DFT results

Q: What does vdW-DF3-opt2 give for BaPbI (space group R-3m, #166)?
A: The vacuum-level shift from one side of a freestanding layer to the other is 0.00 eV.